Computed values

C3H3IN2O3 [P21/m], at 3 GPa by r²SCAN+D3(BJ) -> lattice constant a 6.463 Å, cell parameter along the b axis 5.944 Å, cell parameter along the c axis 7.080 Å, calculated density 3.074 g cm⁻³, ⟨d_NN⟩ 1.286 Å, minimum distance from H to its nearest neighbors 1.080 Å
CdSrRb2Sb2 [P-4m2] by MS2 (remark: doubtful) -> orientationally averaged effective hole mass (harmonic average) 0.669 m0
BeMgSe2 [I-42d] by r2SCAN -> orientationally averaged effective hole mass (harmonic average) 0.569 m0
Pt2SnHfSe8 [P2/m] by HSE06@PBE -> calculated VBM–CBM gap 0.79 eV
SmMn2Ga2 [I4/mmm] by PBEsol (remark: not the ground state) -> magnetic moment 2.13 μB per atom
AuSi [P63/mmc] by PET-OMat-S (machine-learned potential) -> cell volume per atom 18.4 Å3/atom
Pt2NbLi [P4/mmm] by PET-OMAD-S (machine-learned potential) -> lowest Γ-point phonon frequency excluding acoustic modes (imaginary reported as negative) 94.99 1/cm
cadmium hexafluorozirconate [R-3] by r²SCAN0 -> calculated VBM–CBM gap 9.42 eV
beta-calcium nitride by N12 -> calculated VBM–CBM gap 0.77 eV [expt.: Ca3N2 (α, anti-bixbyite, Ia-3): band gap = 1.55 eV]
plutonium monosulfide [P63/mmc], started as NiAs type by PBEsol -> formation enthalpy -1.73 eV/atom [expt.: PuS (Fm-3m): formation enthalpy = -105 kcal/mol (298 K)]
Pt2TiSe5Te [P3m1] by r²SCAN+rVV10 -> bulk modulus 38 GPa
TiZrHf4S2Se10 [P1], +3% biaxial strain in the (001) plane, other dimensions held by rev-vdW-DF2 -> calculated direct band gap 0.322 eV
selenium [P3121] by r2SCAN (remark: doubtful: it relaxed to a cell whose proportions differ from the given one's by over 8%) -> lowest Γ-point phonon frequency excluding acoustic modes (imaginary reported as negative) 92.63 1/cm
MoTi3HfTe10 [P3m1] by HSE06 -> calculated VBM–CBM gap 0.00 eV
Hg4Sr2Ba [Immm], -3% biaxial strain in the (001) plane by PET-OMat-S (machine-learned potential) -> cell volume per atom 33.6 Å3/atom
SnSr4BaS6 [C2/m] by LDA -> calculated direct band gap 1.907 eV